- Pt diffusion in bulk Ru: RPBE (remark: the same calculation in r2SCAN missed its lab check) migration barrier of the pair of substitutional Pt and a vacancy on Ru sites 2.24 eV